Computed values

formula  symmetry  system  theory  remark  result  measured
Ni2PtFe6  C2/m  -  DFT (PBEsol)  -  cell parameter a 11.15 Å; unit-cell edge length b 3.556 Å; lattice parameter c 5.588 Å; ρ 10.32 g/cm3; mean nearest-neighbour distance 2.464 Å; conventional unit cell angle β 109.9 deg  -
wurtzite GaAs  -  Ru dopant on a Ga site (Ru_Ga), site fraction 1/24  r2SCAN meta-GGA  -  cell parameter a 3.983 Å; lattice parameter c 6.608 Å; average distance from the dopant site to its 4 nearest neighbors 2.372 Å; atomic volume change ΔΩ/Ω_0 -0.164 %  -
K2PtC6N6  P-31m  B substituting for C, 1 in 18  DFT (PBEsol)  -  cell parameter a 7.401 Å; lattice parameter c 6.753 Å; mean distance between the dopant and the closest atom 1.326 Å; atomic volume change ΔΩ/Ω_0 0.575 %  -
GeSi3C3Sn  P3m1  -  r2SCAN meta-GGA  -  cell parameter a 3.380 Å; lattice parameter c 22.77 Å  -
ZrPdGe  P21/m  -  r2SCAN meta-GGA  -  cell parameter a 6.722 Å; unit-cell edge length b 3.975 Å; lattice parameter c 11.54 Å  -
Cr2MnGeSe6  R3  -  r2SCAN meta-GGA  -  cell parameter a 6.475 Å; lattice parameter c 17.32 Å  -
chalcopyrite GaCuTe2  I-42d  -  r2SCAN meta-GGA  -  cell parameter a 6.032 Å; lattice parameter c 12.02 Å  a = 6.016, c = 11.927 Å (chalcopyrite)
V3MoS8  P1  As dopant on a S site (As_S) (site 5 of 8), site fraction 1/16  rVV10  -  cell parameter a 3.232 Å; unit-cell edge length b 5.608 Å; lattice parameter c 11.97 Å; average distance from the dopant site to its 3 nearest neighbors 2.533 Å; atomic volume change ΔΩ/Ω_0 -0.037 %  -
ScRbS2  -  (11-20)-cut slab, roughly 10 angstroms thick  DFT (PBEsol)  -  cell parameter a 6.590 Å; unit-cell edge length b 7.800 Å; mean nearest-neighbour distance 2.680 Å; vertical distance between the top and bottom atoms 8.628 Å  -
MoCuO4-III  -  Cl dopant on an O site (Cl_O) (next to 1 Cu and 2 Mo), 12.5% Cl doping  r2SCAN meta-GGA  not the ground state  cell parameter a 5.212 Å; unit-cell edge length b 5.101 Å; lattice parameter c 6.006 Å; average distance from the dopant site to its 3 nearest neighbors 2.546 Å; atomic volume change ΔΩ/Ω_0 16.99 %  -
L12 Pd3Fe  Pm-3m  Sb dopant on a Fe site (Sb_Fe), 25% Sb doping  r2SCAN meta-GGA  -  cell parameter a 3.902 Å; average distance from the dopant site to its 12 nearest neighbors 2.795 Å; atomic volume change ΔΩ/Ω_0 3.242 %  -
AuBaGe  P2_13  Pt dopant on an Au site (Pt_Au), 25% Pt doping  r2SCAN meta-GGA  -  cell parameter a 6.902 Å; average distance from the dopant site to its 3 nearest neighbors 2.415 Å; atomic volume change ΔΩ/Ω_0 -1.606 %  -